Simulation summary

zinc-blende BeS [F-43m]; hybrid DFT (HSE06); formation enthalpy -1.20 eV/atom; vs experiment: formation enthalpy = -234.3 kJ/mol, or -1.2142 eV/atom (298 K)